First-principles data

HfZrO4 [P-1], interstitial C, an ordered alloy; DFT-r2SCAN (remark: the spin is unsure; a lower state may be missing); number of unpaired electrons in the -2 charge state: 0.0